DFT results

HSE06 ΔSCF run on SiO2 (nitrided) on SiC (4H polytype, (11-20) plane), Si atom (bonded to 4 O at 1.60 to 1.64 Å; 6.0 Å from the defect's centre; 3.5 Å into the amorphous SiO2 from the interface) at interstitial H (charge +1; 0.1 Å into the amorphous SiO2 from the interface) in a stack (remark: atoms' shifts narrowly missed their lab check; one small model of the interface; the frozen core made Si's shifts 12% too large in test molecules) finished: core-level Si 2p binding-energy shift (relative to the same atom without the defect) = 0.37 eV
r2SCAN ΔSCF on HSE06 geometries run on SiO2 on Si(111), Si atom (bonded to 4 Si at 2.33 to 2.37 Å; 3.3 Å from the defect's centre; 7.0 Å into the Si from the interface) at interstitial H (charge +1; 9.0 Å into the Si from the interface) in a stack (remark: atoms' shifts narrowly missed their lab check; one small model of the interface; the frozen core made Si's shifts 12% too large in test molecules) finished: core-level Si 2p binding-energy shift (relative to the same atom without the defect) = 0.46 eV